DFT results

Formula  Symmetry  Functional  Cell length a [Å]  Unit-cell parameter b [Å]  Unit-cell edge length c [Å]  β [degrees]
monoclinic Na₂CdGe₂Se₆  Cc  r²SCAN  7.643  13.283  12.216  98.58